Calculations on NiAl (Pm-3m) (in biaxial tension in (110), equal strains in the plane, free along its normal) with PBEsol yield a true stress averaged over the two in-plane directions at ε_biax = 0.8% of 2.67 GPa, a true stress averaged over the two in-plane directions at ε_biax = 2% of 6.17 GPa, a true stress averaged over the two in-plane directions at ε_biax = 4% of 11.1 GPa, a true stress averaged over the two in-plane directions at ε_biax = 6% of 14.7 GPa, a true stress averaged over the two in-plane directions at ε_biax = 8% of 17.3 GPa and a true stress averaged over the two in-plane directions at ε_biax = 10% of 18.9 GPa.

With r2SCAN, we obtain for W (No. 229) (biaxial tension, ε_xx = ε_yy, σ_zz = 0, z ⊥ (111)) (remark: past the first instability in r2SCAN) a true stress averaged over the two in-plane directions at ε_biax = 12% of 46.6 GPa, a true stress averaged over the two in-plane directions at ε_biax = 14% of 49.7 GPa, a true stress averaged over the two in-plane directions at ε_biax = 16% of 51.7 GPa, a true stress averaged over the two in-plane directions at ε_biax = 18% of 52.7 GPa, a true stress averaged over the two in-plane directions at ε_biax = 20% of 52.8 GPa and a true stress averaged over the two in-plane directions at ε_biax = 22% of 52.2 GPa.